Simulation summary

bare Ru(0001) versus methylated amorphous SiO2 (a model of SiOCH), with 2.8 Si-CH3 and 1.4 OH per nm², initial uptake of tricarbonyl(1,3-cyclohexadiene)ruthenium after the inhibitor acetic acid (100 Pa; a full layer wherever it stays), precursor at 10 Pa by transition-state theory on rev-vdW-DF2//r²SCAN+rVV10 (no better than guessing on published processes) (remark: this method missed its lab check on sticking probabilities; first steps on ideal surfaces, not a film's selectivity; one patch of a glass that a learned potential made; the slab may have a lower form; this approach missed its lab check on selectivity; uptake on Ru(0001) is rough; uptake on SiOCH may be too high) => log10 of the Ru(0001)/SiOCH uptake rate ratio at 150 °C -13.9, log10 of the Ru(0001)/SiOCH uptake rate ratio at 250 °C -11.9, log10 of the Ru(0001)/SiOCH uptake rate ratio at 350 °C -10.5